compound; symmetry; system; functional; remark; specific surface energy [J m⁻²]
Ni2GeO4; Fd-3m; (310) surface; r2SCAN+U; -; 1.95
Rb4As2S5; Cm; (100) surface, another cut; r²SCAN; -; 0.24
n = 2 Ruddlesden–Popper Sr₃Ti₂O₇(001) surface; -; -; r²SCAN; -; 0.73
Mn₄O(PO₄)₂(100) surface; P2₁/c; -; r2SCAN+U; -; 0.59
V₃B₄(001) surface; Immm; -; r²SCAN; -; 3.80
ZrTi₂C₃(10-12) surface; P-3m1; -; r²SCAN; -; 1.67
Mo₂Mn₃Si(10-11) surface; P6₃/mmc; -; r²SCAN; -; 2.40
Ga₂Ti₅N₃(01-18) surface; R-3m; -; r²SCAN; -; 1.99
MgNiSnO₄(211) surface; Imma; -; r²SCAN; -; 1.49
Sc2Ti3Si4; Pnma; (101) surface; r²SCAN; -; 1.78
NdFe₂Ge₂(103) surface; I4/mmm; -; r²SCAN; -; 1.18
Ga₄TiO₈(20-1) surface; C2/m; -; r²SCAN; -; 0.85
Nb₃Ni₃C(100) surface; Fd-3m; -; r²SCAN; -; 2.67
Zr₂Si(111) surface; I4/mcm; -; r²SCAN; -; 2.20
Si₂BP(211) surface; I-42d; -; r²SCAN; may be polar; 1.80
MnCoB3; Cmcm; (151) surface; r²SCAN; -; 2.10
Ta₄NbRe₃(010) surface; Pmmm; -; r²SCAN; -; 3.14
La₃CuSiS₇(10-10) surface; P6₃; -; r²SCAN; -; 0.66
FeCo₃Al₂(11-20) surface; P-3m1; -; r²SCAN; -; 2.43
LaCoSb₂(112) surface; P4/nmm; -; r²SCAN; -; 0.90
WRu5Si4; R-3m; (10-11) surface; r²SCAN; -; 1.61
CdZnMnTe₃(010) surface; Imm2; -; r²SCAN; -; 0.33
Ba₃Ga₄O₉(101) surface; P-1; -; r²SCAN; -; 0.79
In₃CrO₆(111) surface; Ia-3; -; r²SCAN; -; 1.10